Calculated properties

| crystal | symmetry | system | method | remark | result |
|---|---|---|---|---|---|
| orthorhombic HgMgSe₂ | Cmc2₁ | keeping the CdMgSe₂ lattice | DFT (PBEsol) | - | mean nearest-neighbour (NN) spacing 2.548 Å; average distance from the Hg site to its 5 nearest neighbors 2.908 Å |
| trigonal InScB₂N₄ | P3m1 | keeping the InAlB₂N₄ lattice | hybrid DFT (HSE06) | - | mean nearest-neighbour (NN) spacing 1.682 Å; average distance from the Sc site to its 4 nearest neighbors 1.930 Å |
| monoclinic Ru₃Ni₇ | C2/m | keeping the Fe₃Ni₇ lattice | DFT (r2SCAN) | doubtful: a control may not isolate what it is meant to, or may not be quite as described | mean nearest-neighbour (NN) spacing 2.458 Å; average distance from the Ru site to its 12 nearest neighbors 2.493 Å |
| tetragonal YTaN₂O | P4mm | keeping the LaTaN₂O lattice | hybrid DFT (HSE06) | - | mean nearest-neighbour (NN) spacing 2.036 Å; average distance from the Y site to its 4 nearest neighbors 2.337 Å |
| rhombohedral Pd₃NiSn₂Sb₆ | R3̄ | keeping the Pd₃AuSn₂Sb₆ lattice | DFT (r2SCAN) | - | mean nearest-neighbour (NN) spacing 2.675 Å; average distance from the Ni site to its 6 nearest neighbors 2.642 Å |
| YNaO2 | P63/mmc | on the lattice of YAgO2 | DFT (PBEsol) | - | mean nearest-neighbour (NN) spacing 2.092 Å; average distance from the Na site to its 2 nearest neighbors 2.037 Å |
| cubic Cr₄AgHgSe₈ | F4̄3m | tetrahedral magnetic structure | DFT (PBEsol) | - | mean nearest-neighbour (NN) spacing 2.508 Å |
| Pd4AuCuSn2 | Pmmm | -4.5% biaxial strain in the (001) plane, other dimensions held | DFT (r2SCAN) | - | mean nearest-neighbour (NN) spacing 2.687 Å; minimum first-shell coordination distance d_min of Sn 2.689 Å; maximum first-shell bond length around tin 2.874 Å |
| CaCu5-type YCo₅ | - | +1.5% shear deformation between [112̄0] and [11̄00] | DFT (PBEsol) | - | mean nearest-neighbour (NN) spacing 2.454 Å; minimum first-shell coordination distance d_min of Co 2.381 Å; maximum first-shell bond length around cobalt 2.430 Å |
| trigonal InGa₇Se₇S | P3m1 | ε_biax = +3% in the (0001) plane, all other strains zero | r²SCAN+D3(BJ) | - | mean nearest-neighbour (NN) spacing 2.484 Å; minimum first-shell coordination distance d_min of In 2.611 Å; maximum first-shell bond length around indium 2.617 Å |
| LiLa2RuO6 | C2/m | -3.6% biaxial strain in the (001) plane, other dimensions held | hybrid DFT (HSE06) | - | mean nearest-neighbour (NN) spacing 2.007 Å; minimum first-shell coordination distance d_min of La 2.358 Å; maximum first-shell bond length around lanthanum 2.483 Å |
| rhombohedral MgHg₃S₄ | R3m | ε_biax = +2.4% in the (0001) plane, all other strains zero | hybrid DFT (HSE06) | - | mean nearest-neighbour (NN) spacing 2.561 Å; minimum first-shell coordination distance d_min of Mg 2.478 Å; maximum first-shell bond length around magnesium 2.545 Å |
| trigonal Na₂ThSb₂ | P3̄m1 | +0.75% shear deformation between [11̄00] and [112̄0] | hybrid DFT (HSE06) | - | mean nearest-neighbour (NN) spacing 3.094 Å; minimum first-shell coordination distance d_min of Na 3.064 Å; maximum first-shell bond length around sodium 3.374 Å |
| Nb9S8 | P1 | on the lattice of V9S8 | DFT (r2SCAN) | - | mean nearest-neighbour (NN) spacing 2.394 Å; average distance from the Nb site to its first coordination shell 2.569 Å |
| rhombohedral Ca₂Sc₃GaB₄O₁₄ | R3 | keeping the Ca₂Al₃GaB₄O₁₄ lattice | DFT (r2SCAN) | - | mean nearest-neighbour (NN) spacing 1.536 Å; average distance from the Sc site to its 4 nearest neighbors 1.942 Å |
| orthorhombic Ba₂CuO₃ | Immm | uniaxial [010] strain of +2.4%, laterally clamped | DFT (r2SCAN) | - | mean nearest-neighbour (NN) spacing 2.203 Å; minimum first-shell coordination distance d_min of Cu 1.914 Å; maximum first-shell bond length around copper 2.107 Å |
| tetragonal ZrHf₂Zn₃ | P4/mmm | keeping the ZrTi₂Zn₃ lattice | DFT (PBEsol) | - | mean nearest-neighbour (NN) spacing 2.732 Å; average distance from the Hf site to its 14 nearest neighbors 2.915 Å |
| tetragonal ZrNi₂In₅ | I4/mmm | ε_biax = +1.5% in the (001) plane, all other strains zero | DFT (r2SCAN) | - | mean nearest-neighbour (NN) spacing 2.752 Å; minimum first-shell coordination distance d_min of In 2.630 Å; maximum first-shell bond length around indium 3.241 Å |
| Ta3W3Mo2 | Immm | +2.4% uniaxial strain along [001], other dimensions held | DFT (r2SCAN) | - | mean nearest-neighbour (NN) spacing 2.756 Å; minimum first-shell coordination distance d_min of Ta 2.784 Å; maximum first-shell bond length around tantalum 2.872 Å |
| hexagonal TiNb₂AlC₂ | P6₃/mmc | +1.12% shear deformation between [11̄00] and [0001] | DFT (r2SCAN) | - | mean nearest-neighbour (NN) spacing 2.273 Å; minimum first-shell coordination distance d_min of Nb 2.150 Å; maximum first-shell bond length around niobium 2.165 Å |
| cubic MgLa₃O | Pm3̄m | uniaxial [001] strain of +2%, laterally clamped | DFT (r2SCAN) | - | mean nearest-neighbour (NN) spacing 2.784 Å; minimum first-shell coordination distance d_min of Mg 3.622 Å; maximum first-shell bond length around magnesium 3.659 Å |
| orthorhombic CaRhFeAsP | Imm2 | +0.75% shear deformation between [010] and [001] | DFT (r2SCAN) | - | mean nearest-neighbour (NN) spacing 2.452 Å; minimum first-shell coordination distance d_min of As 2.388 Å; maximum first-shell bond length around arsenic 2.996 Å |
| Na6CdS4 | P63mc | on the lattice of Na6FeS4 | DFT (r2SCAN) | - | mean nearest-neighbour (NN) spacing 2.601 Å; average distance from the Cd site to its 4 nearest neighbors 2.499 Å |
| η2-AlCu | C2/m | +2.25% biaxial strain in the (001) plane, other dimensions held | DFT (r2SCAN) | - | mean nearest-neighbour (NN) spacing 2.476 Å; minimum first-shell coordination distance d_min of Cu 2.420 Å; maximum first-shell bond length around copper 2.739 Å |